DFT results

r2SCAN predicts that Lu2In (No. 194) has a number of 5d electrons per lutetium atom in filled states of 2.1, a centre of gravity of the occupied Lu 5d states with respect to the Fermi energy of -1.92 eV, a number of 4f electrons per lutetium atom in filled states of 14, a centre of gravity of the occupied Lu 4f states with respect to the Fermi energy of -5.41 eV, a number of 5s electrons per indium atom in filled states of 1.1 and a centre of gravity of the occupied In 5s states with respect to the Fermi energy of -6.10 eV.

r²SCAN+U predicts that V2O3 (Iba2) has a number of 3d electrons per vanadium atom in filled states of 3.1, an occupied V 3d band center relative to the valence band maximum of -2.52 eV, a number of 2p electrons per oxygen atom in filled states of 5.0 and an occupied O 2p band center relative to the valence band maximum of -4.69 eV.

r²SCAN+rVV10 gives Na3YU2Te6 (No. 12) a number of 4d electrons per yttrium atom in filled states of 1.8, a number of 6d electrons per uranium atom in filled states of 2.0, a number of 5f electrons per uranium atom in filled states of 3.2, an occupied U 5f band center relative to the valence band maximum of -0.24 eV, a number of 5s electrons per tellurium atom in filled states of 1.7 and an occupied Te 5s band center relative to the valence band maximum of -11.18 eV.

r²SCAN+rVV10 predicts that In2Se3 (No. 141) has a number of 5s electrons per indium atom in filled states of 1.0, an occupied In 5s band center relative to the valence band maximum of -5.67 eV, a number of 5p electrons per indium atom in filled states of 1.6, a number of 4p electrons per selenium atom in filled states of 4.5 and an occupied Se 4p band center relative to the valence band maximum of -2.05 eV.

r2SCAN predicts that LaNi2In (No. 51) has a number of 5d electrons per lanthanum atom in filled states of 2.4, a centre of gravity of the occupied La 5d states with respect to the Fermi energy of -2.51 eV, a number of 4f electrons per lanthanum atom in filled states of 0.2, a centre of gravity of the occupied La 4f states with respect to the Fermi energy of -1.68 eV, a number of 3d electrons per nickel atom in filled states of 8.9 and a centre of gravity of the occupied Ni 3d states with respect to the Fermi energy of -1.81 eV.

r²SCAN+rVV10 gives Ta3TeI4Cl3 (No. 156) a number of 5p electrons per iodine atom in filled states of 5.2, an occupied I 5p band center relative to the valence band maximum of -2.90 eV, a number of 3p electrons per chlorine atom in filled states of 5.2 and an occupied Cl 3p band center relative to the valence band maximum of -5.19 eV.

r²SCAN+rVV10 gives C9H20Br5N (No. 82) a number of 2p electrons per carbon atom in filled states of 3.0, an occupied C 2p band center relative to the valence band maximum of -4.88 eV, a number of 1s electrons per hydrogen atom in filled states of 0.7, an occupied H 1s band center relative to the valence band maximum of -5.21 eV, a number of 2p electrons per nitrogen atom in filled states of 3.1 and an occupied N 2p band center relative to the valence band maximum of -7.02 eV.

r²SCAN+rVV10 predicts that Pb3Ge5Br16 (No. 8) has a number of 6s electrons per lead atom in filled states of 2.0, an occupied Pb 6s band center relative to the valence band maximum of -6.79 eV, a number of 6p electrons per lead atom in filled states of 1.4, a number of 4s electrons per germanium atom in filled states of 1.9, an occupied Ge 4s band center relative to the valence band maximum of -6.04 eV and a number of 4p electrons per germanium atom in filled states of 1.7.

r2SCAN gives AuSn2P (R3m) a number of 5d electrons per gold atom in filled states of 9.7, a centre of gravity of the occupied Au 5d states with respect to the Fermi energy of -4.65 eV, a number of 5s electrons per tin atom in filled states of 1.6, a centre of gravity of the occupied Sn 5s states with respect to the Fermi energy of -6.74 eV, a number of 5p electrons per tin atom in filled states of 2.3 and a centre of gravity of the occupied Sn 5p states with respect to the Fermi energy of -3.99 eV.

r2SCAN predicts that Zr4TiSiSb2 (No. 140) has a number of 4d electrons per zirconium atom in filled states of 3.3, a centre of gravity of the occupied Zr 4d states with respect to the Fermi energy of -1.99 eV, a number of 3d electrons per titanium atom in filled states of 3.0, a centre of gravity of the occupied Ti 3d states with respect to the Fermi energy of -1.40 eV, a number of 3p electrons per silicon atom in filled states of 2.9 and a centre of gravity of the occupied Si 3p states with respect to the Fermi energy of -3.40 eV.

r2SCAN gives Sc8PdAu2 (No. 12) a number of 3d electrons per scandium atom in filled states of 1.9, a centre of gravity of the occupied Sc 3d states with respect to the Fermi energy of -1.46 eV, a number of 4d electrons per palladium atom in filled states of 9.2, a centre of gravity of the occupied Pd 4d states with respect to the Fermi energy of -3.92 eV, a number of 5d electrons per gold atom in filled states of 9.5 and a centre of gravity of the occupied Au 5d states with respect to the Fermi energy of -5.43 eV.

r2SCAN predicts that Sc14ZrTi (No. 38) has a number of 3d electrons per scandium atom in filled states of 1.9, a centre of gravity of the occupied Sc 3d states with respect to the Fermi energy of -0.93 eV, a number of 4d electrons per zirconium atom in filled states of 3.3, a centre of gravity of the occupied Zr 4d states with respect to the Fermi energy of -0.99 eV, a number of 3d electrons per titanium atom in filled states of 2.8 and a centre of gravity of the occupied Ti 3d states with respect to the Fermi energy of -0.77 eV.